Simulation summary

AuIn5Te8 [P-42m], temperature: 300 / Boltzmann equation in r2SCAN+rVV10 / direction-averaged lattice contribution to the thermal conductivity at 300 K from Boltzmann transport theory at the r2SCAN level 0.73 W/mK / r2SCAN BTE phonon thermal conductivity κph in the direction of poorest heat conduction at 300 K 0.41 W/mK / max-to-min anisotropy ratio of the phonon thermal conductivity at 300 K from r²SCAN BTE calculations 2.20 / average relative linewidth ⟨Γ/ω⟩ at 300 K from the r2SCAN phonon Boltzmann equation 3.60 % / ratio of coherence conductivity κc to total lattice thermal conductivity κL at 300 K (BTE with the r2SCAN functional) 13.57 %
monoclinic Al1 In1 Na2 Sn4 [No. 9], temperature: 300 / Boltzmann equation in r2SCAN+rVV10 / direction-averaged lattice contribution to the thermal conductivity at 300 K from Boltzmann transport theory at the r2SCAN level 0.66 W/mK / r2SCAN BTE phonon thermal conductivity κph in the direction of poorest heat conduction at 300 K 0.56 W/mK / max-to-min anisotropy ratio of the phonon thermal conductivity at 300 K from r²SCAN BTE calculations 1.34 / average relative linewidth ⟨Γ/ω⟩ at 300 K from the r2SCAN phonon Boltzmann equation 3.50 % / ratio of coherence conductivity κc to total lattice thermal conductivity κL at 300 K (BTE with the r2SCAN functional) 21.83 %
Th3P4-type Th3As4, temperature: 300 / Boltzmann equation in r2SCAN / direction-averaged lattice contribution to the thermal conductivity at 300 K from Boltzmann transport theory at the r2SCAN level 3.30 W/mK / r2SCAN BTE phonon thermal conductivity κph in the direction of poorest heat conduction at 300 K 3.30 W/mK / max-to-min anisotropy ratio of the phonon thermal conductivity at 300 K from r²SCAN BTE calculations 1.00 / average relative linewidth ⟨Γ/ω⟩ at 300 K from the r2SCAN phonon Boltzmann equation 0.72 % / ratio of coherence conductivity κc to total lattice thermal conductivity κL at 300 K (BTE with the r2SCAN functional) 3.83 %; vs experimental value: thermal conductivity = 5.44 W/(m K)
orthorhombic Hf1 O4 Sn1 [No. 65], temperature: 300, grain: 20 / Boltzmann equation in r2SCAN / direction-averaged lattice contribution to the thermal conductivity at 300 K from Boltzmann transport theory at the r2SCAN level 32.93 W/mK / r2SCAN BTE phonon thermal conductivity κph in the direction of poorest heat conduction at 300 K 25.33 W/mK / max-to-min anisotropy ratio of the phonon thermal conductivity at 300 K from r²SCAN BTE calculations 1.84 / average relative linewidth ⟨Γ/ω⟩ at 300 K from the r2SCAN phonon Boltzmann equation 1.00 % / ratio of coherence conductivity κc to total lattice thermal conductivity κL at 300 K (BTE with the r2SCAN functional) 1.00 % / mean phonon thermal conductivity κph at 300 K and 20 nm grain size calculated with the r2SCAN functional 9.6 W/mK
trigonal As2 Ga3 Na1 Se2 Zn1 [No. 156], temperature: 300 / Boltzmann equation in r2SCAN / direction-averaged lattice contribution to the thermal conductivity at 300 K from Boltzmann transport theory at the r2SCAN level 4.01 W/mK / r2SCAN phonon thermal conductivity κph in the direction of poorest heat conduction at 300 K 1.36 W/mK / r2SCAN anisotropy ratio (max/min) of the lattice thermal conductivity κL at 300 K 3.9 / r2SCAN average phonon linewidth-to-frequency ratio at 300 K 1.4 % / ratio of coherence conductivity κc to total lattice thermal conductivity κL at 300 K (BTE with the r2SCAN functional) 2.91 %
Be2GeSiN4 [Pmn21], temperature: 300 / Boltzmann equation in r2SCAN / direction-averaged lattice contribution to the thermal conductivity at 300 K from Boltzmann transport theory at the r2SCAN level 80.37 W/mK / r2SCAN phonon thermal conductivity κph in the direction of poorest heat conduction at 300 K 68.1 W/mK / max-to-min anisotropy ratio of the phonon thermal conductivity at 300 K from r²SCAN BTE calculations 1.34 / average relative linewidth ⟨Γ/ω⟩ at 300 K from the r2SCAN phonon Boltzmann equation 0.21 % / ratio of coherence conductivity κc to total lattice thermal conductivity κL at 300 K (BTE with the r2SCAN functional) 0.25 %
orthorhombic Cd1 Hg2 S4 Zn1 [No. 31], temperature: 300 / Boltzmann equation in r2SCAN+rVV10 / direction-averaged lattice contribution to the thermal conductivity at 300 K from Boltzmann transport theory at the r2SCAN level 0.83 W/mK / r2SCAN BTE phonon thermal conductivity κph in the direction of poorest heat conduction at 300 K 0.62 W/mK / max-to-min anisotropy ratio of the phonon thermal conductivity at 300 K from r²SCAN BTE calculations 1.78 / average frequency-normalised phonon broadening at 300 K from r2SCAN including dispersion interactions 3.8 % / ratio of coherence conductivity κc to total lattice thermal conductivity κL at 300 K (BTE with the r2SCAN functional) 16.78 %
monoclinic Ag1 Cu1 Si1 Te3 [No. 9], temperature: 300 / Boltzmann equation in r2SCAN / direction-averaged lattice contribution to the thermal conductivity at 300 K from Boltzmann transport theory at the r2SCAN level 1.70 W/mK / r2SCAN BTE phonon thermal conductivity κph in the direction of poorest heat conduction at 300 K 1.62 W/mK / max-to-min anisotropy ratio of the phonon thermal conductivity at 300 K from r²SCAN BTE calculations 1.11 / average relative linewidth ⟨Γ/ω⟩ at 300 K from the r2SCAN phonon Boltzmann equation 3.55 % / ratio of coherence conductivity κc to total lattice thermal conductivity κL at 300 K (BTE with the r2SCAN functional) 6.07 %